| Crystal | System | Functional | Remark | Result |
|---|---|---|---|---|
| normal As–As bond in the vicinity of the In₀.₅Ga₀.₅As(001)/Al₂O₃ interface (In₀.₅Ga₀.₅As with As termination) | 1.2 Å into the In0.5Ga0.5As from interface 1, the upper As-terminated (001) face of In0.5Ga0.5As against Al2O3, total charge 0, reaction: among the atoms of As-As + NH3, a step that breaks As-Al, O-Al and N-H and forms As-H | HISS + transition-state theory with a kT/h prefactor | one path at one site in one model; a more direct path may be much lower; the reactants have a lower arrangement; not checked against measurements | log10 of the zero-point-corrected forward rate per second (at 125 °C) -0.8; log10 of the zero-point-corrected forward rate per second (at 400 °C) 5.0 |
| unsaturated bond on a Ge atom bonded to three other Ge atoms, close to the interface of Al₂O₃ on Ge(001) | 0.6 Å into the Ge from interface 2, the lower (001) face of Ge against Al2O3, total charge 0, reaction: Ge-H → bare Ge + H in a nearby bond | RPBE + transition-state theory with a kT/h prefactor | one path at one site in one model; not checked against measurements | log10 of the zero-point-corrected forward rate per second (at 125 °C) -6.1; log10 of the zero-point-corrected forward rate per second (at 400 °C) 1.9; log10 of the zero-point-corrected reverse rate per second (at 125 °C) 6.2; log10 of the zero-point-corrected reverse rate per second (at 400 °C) 9.1 |
| threefold-coordinated In atom (two As neighbors, one O neighbor, one dangling bond) near the Al₂O₃/In-terminated InAs(001) interface | 0.7 Å into the InAs from interface 2, the lower cation-terminated (001) face of InAs against Al2O3, total charge +1, reaction: In-H + H in a bond of the channel → bare In + H2 | r2SCAN + transition-state theory with a kT/h prefactor | one path at one site in one model; not checked against measurements | log10 of the zero-point-corrected forward rate per second (at 125 °C) 5.9; log10 of the zero-point-corrected forward rate per second (at 400 °C) 9.0; log10 of the zero-point-corrected reverse rate per second (at 125 °C) -3.6; log10 of the zero-point-corrected reverse rate per second (at 400 °C) 3.4 |
| HfO₂/Si(001) interface with a nearby oxygen vacancy | 2.7 Å into the amorphous HfO2 from interface 1, the upper (001) face of Si against HfO2, total charge +2, reaction: H in the O vacancy + H on a nearby anion → the vacancy + H2 | HISS + transition-state theory with a kT/h prefactor | one path at one site in one model; not checked against measurements | log10 of the zero-point-corrected forward rate per second (at 125 °C) 0.2; log10 of the zero-point-corrected forward rate per second (at 400 °C) 5.7 |
| Ge dangling bond with two Ge and one Si back-bond near the SiO₂/Si₀.₂₅Ge₀.₇₅(001) interface, the Si₀.₂₅Ge₀.₇₅ relaxed | 0.5 Å into the Si0.25Ge0.75 from interface 2, total charge 0, reaction: Ge-H + H′2 → Ge-H′ + HH′ | HISS + transition-state theory with a kT/h prefactor | one path at one site in one model; the same calculation in HSE06 missed its lab check | log10 of the zero-point-corrected forward rate per second (at 125 °C) -26.9; log10 of the zero-point-corrected forward rate per second (at 400 °C) -10.4; log10 of the zero-point-corrected reverse rate per second (at 125 °C) -17.6; log10 of the zero-point-corrected reverse rate per second (at 400 °C) -4.9 |
| C₃-back-bonded Si dangling bond near the polar-face interfaces of nitrided SiO₂ with 4H-SiC | 0.7 Å into the 4H-SiC from interface 1, the Si face, (0001), of 4H-SiC against nitrided SiO2, total charge 0, reaction: Si-H → H in one of that atom's back bonds | HISS + transition-state theory with a kT/h prefactor | one path at one site in one model; the same calculation in HSE06 missed its lab check | log10 of the zero-point-corrected forward rate per second (at 125 °C) -31.8; log10 of the zero-point-corrected forward rate per second (at 400 °C) -13.3 |
| O monovacancy near the interface of ZnO(11-20) capped with amorphous Al₂O₃ | 5.3 Å into the amorphous Al2O3 from interface 1, total charge 0, reaction: the O vacancy + H2 → 2 H on its cations | HISS + transition-state theory with a kT/h prefactor | one path at one site in one model; not checked against measurements | log10 of the zero-point-corrected forward rate per second (at 125 °C) 3.4; log10 of the zero-point-corrected forward rate per second (at 400 °C) 7.5; log10 of the zero-point-corrected reverse rate per second (at 125 °C) -11.8; log10 of the zero-point-corrected reverse rate per second (at 400 °C) -1.5 |
| normal Al-O bond in the near-interface region of Al₂SiO₅ on GaN(0001) | 1.1 Å into the amorphous Al2SiO5 from interface 2, the N face, (000-1), of GaN against Al2SiO5, total charge 0, reaction: Al-O + H2 → Al-H + H-O | RPBE + transition-state theory with a kT/h prefactor | one path at one site in one model; the bonds that change differ from those named; not checked against measurements | log10 of the zero-point-corrected forward rate per second (at 125 °C) -1.8; log10 of the zero-point-corrected forward rate per second (at 400 °C) 4.4 |
| a Si dangling bond (backed by one Ge, one O and one Si) near the interface of SiO2 on Si0.5Ge0.5(001) strained to Si | 0.7 Å into the Si0.5Ge0.5 from interface 2, total charge 0, reaction: Si-H + H′2 → Si-H′ + HH′ | HISS + transition-state theory with a kT/h prefactor | one path at one site in one model; the reactants have a lower arrangement; the same calculation in HSE06 missed its lab check | log10 of the zero-point-corrected forward rate per second (at 125 °C) -8.7; log10 of the zero-point-corrected forward rate per second (at 400 °C) 0.4 |
| an N dangling bond (backed by three Ga) near the interface of SiO2 on the polar faces of GaN | 0.8 Å into the GaN from interface 2, the N face, (000-1), of GaN against SiO2, total charge 0, reaction: N-H + H′2 → N-H′ + HH′ | r2SCAN + transition-state theory with a kT/h prefactor | one path at one site in one model; not checked against measurements | log10 of the zero-point-corrected forward rate per second (at 125 °C) -13.7; log10 of the zero-point-corrected forward rate per second (at 400 °C) -2.6; log10 of the zero-point-corrected reverse rate per second (at 125 °C) -13.6; log10 of the zero-point-corrected reverse rate per second (at 400 °C) -2.6 |
| a Si dangling bond (backed by two Si and one O) near the interface of HfO2/SiO2 on Si(001) (model 2) | 0.5 Å into the Si from interface 1, the upper (001) face of Si against SiO2, total charge 0, reaction: Si• + H2O → Si-OH + H | r2SCAN+rVV10 + transition-state theory with a kT/h prefactor | one path at one site in one model; the released atom ends up bonded, not free; not checked against measurements | log10 of the zero-point-corrected forward rate per second (at 125 °C) 10.8; log10 of the zero-point-corrected forward rate per second (at 400 °C) 11.9; log10 of the zero-point-corrected reverse rate per second (at 125 °C) -11.6; log10 of the zero-point-corrected reverse rate per second (at 400 °C) -1.4 |
| near-interface Ga dangling bond backed by three N, SiO₂ on the polar faces of Al₀.₂₅Ga₀.₇₅N | 0.6 Å into the Al0.25Ga0.75N from interface 1, the metal face, (0001), of Al0.25Ga0.75N against SiO2, total charge 0, reaction: among the atoms of Ga-H + H2O, a step that breaks Ga-H and O-H and forms Ga-O and H-H | HSE06 + transition-state theory with a kT/h prefactor | one path at one site in one model; a more direct path may be much lower; not checked against measurements | log10 of the zero-point-corrected forward rate per second (at 125 °C) -0.8; log10 of the zero-point-corrected forward rate per second (at 400 °C) 5.0 |
| interface-adjacent O vacancy for o-Hf₀.₅Zr₀.₅O₂(100) on a-Al₂O₃ | 2.3 Å into the amorphous Al2O3 from interface 1, total charge 0, reaction: the O vacancy + H2 → 2 H on its cations | r2SCAN+rVV10 + transition-state theory with a kT/h prefactor | one path at one site in one model; not checked against measurements | log10 of the zero-point-corrected forward rate per second (at 125 °C) 3.2; log10 of the zero-point-corrected forward rate per second (at 400 °C) 7.4; log10 of the zero-point-corrected reverse rate per second (at 125 °C) -12.9; log10 of the zero-point-corrected reverse rate per second (at 400 °C) -2.1 |
| SiO₂ on biaxially strained Si₀.₇₅Ge₀.₂₅(001) (in-plane lattice constant of Si) | Si dangling bond (backed by two Si and one Ge, a model of the Pb1 centre) near the interface, 1.0 Å into the Si0.75Ge0.25 from interface 1, total charge 0, reaction: Si-H → H in one of that atom's back bonds | r2SCAN + transition-state theory with a kT/h prefactor | one path at one site in one model; the same calculation in HSE06 missed its lab check | log10 of the zero-point-corrected forward rate per second (at 125 °C) -11.2; log10 of the zero-point-corrected forward rate per second (at 400 °C) -1.1 |
| a regular Si-N bond near the interface of nitrided SiO2 on Si(001) | 0.0 Å into the amorphous SiO2 from interface 2, total charge 0, reaction: Si-N + H2 → Si-H + H-N | r2SCAN + transition-state theory with a kT/h prefactor | one path at one site in one model; not checked against measurements | log10 of the zero-point-corrected forward rate per second (at 125 °C) -8.4; log10 of the zero-point-corrected forward rate per second (at 400 °C) 0.5; log10 of the zero-point-corrected reverse rate per second (at 125 °C) 0.5; log10 of the zero-point-corrected reverse rate per second (at 400 °C) 5.8 |
| regular Hf–O bond near the interface between amorphous SiO₂ and amorphous HfO₂ on top of it | 0.9 Å into the amorphous HfO2 from interface 2, total charge 0, reaction: Hf-O + H2 → Hf-H + H-O | r2SCAN+rVV10 + transition-state theory with a kT/h prefactor | one path at one site in one model; the bonds that change differ from those named; not checked against measurements | log10 of the zero-point-corrected forward rate per second (at 125 °C) -5.3; log10 of the zero-point-corrected forward rate per second (at 400 °C) 2.3; log10 of the zero-point-corrected reverse rate per second (at 125 °C) 6.8; log10 of the zero-point-corrected reverse rate per second (at 400 °C) 9.5 |
| trivalent Si center back-bonded to two Si atoms and one O atom near the Si(001)/Al₂O₃ interface | 0.6 Å into the Si from interface 1, the upper (001) face of Si against Al2O3, total charge 0, reaction: Si-H + NH3 → Si-NH2 + H2 | r2SCAN+rVV10 + transition-state theory with a kT/h prefactor | one path at one site in one model; the bonds that change differ from those named; not checked against measurements | log10 of the zero-point-corrected forward rate per second (at 125 °C) 1.1; log10 of the zero-point-corrected forward rate per second (at 400 °C) 6.2 |